Calculations on Sn2SiGeO8 [Pmmm] with DFT (r2SCAN) yield an a of 3.002 Å, a unit-cell parameter b of 6.398 Å, a length of lattice vector c of 6.521 Å, a crystallographic density Dx of 6.181 g/cm^3 and an average nearest-neighbor distance of 1.901 Å.
Calculations on TiSi [Cmmm] (+2% uniaxial strain along [001], other dimensions held) with revPBE yield a density of states N(E) averaged over approximately EF ± 0.2 eV of 0.566 states/eV per atom and a mean Fermi velocity ⟨vF⟩ of 4.651 10⁵ m/s.
With optB88-vdW, we obtain for TaVN2 [P-6m2] (P-6m2 order with 100% unlike pairs) a density of states N(E) averaged over approximately EF ± 0.4 eV of 0.597 states/eV per atom and a total-energy difference E − E(ordered P3m1) of -10.31 meV/atom.
Calculations on Ge7C [Amm2] with PW91 yield a volume per atom of 21 Å³/atom.
Calculations on W2MoReTe8 [Pm] (+0.8% uniaxial strain along [100]) with PBE+D3(BJ) yield a calculated bandgap energy of 0.0 eV.
With revTPSS, we obtain for LaPd5 [P6/mmm] a formation energy of -0.5 eV per atom.
Calculations on AlB2N3 [Cmc21] (at 12 GPa) with PET-MAD-S 1.6 (machine-learned potential) yield a volume per atom of 7 Å³/atom.
With rVV10, we obtain for FePS3 [C2/m] (+0.75% biaxial strain in the (001) plane) a total magnetic moment per atom of 0.8 Bohr magnetons per atom.
Calculations on a nanosheet of Bi2Te2S with HSE06@PBE yield a calculated minimum direct band gap of 1.867 eV.
With DFT (LDA), we obtain for Mg3FeTe4 [P-4m2] (+3.6% biaxial strain in the (110) plane) a volume per atom of 31 Å³/atom.
Calculations on SrWO2Se [P4/mmm] with DFT (LDA) yield a crystallographic density Dx of 7.831 g/cm^3, an average nearest-neighbor distance of 2.270 Å, an a of 3.988 Å, a length of lattice vector c of 5.100 Å and a mean distance between the tungsten site and the 4 closest atoms of 1.994 Å.
Calculations on 2H-InCuO2 (at 3 GPa) with hybrid DFT (HSE06) yield a calculated bandgap energy of 1.7 eV.